DFT results

| Crystal | Space group | Method | Remark | Formation energy referenced to the P-3 phases of SrMg2Sb2O8 and SrZn2Sb2O8 [meV/atom] |
|---|---|---|---|---|
| SrMgZnSb2O8 | P3 | r²SCAN | doubtful: the cell and its end members may not have kept one structure | 0.285 |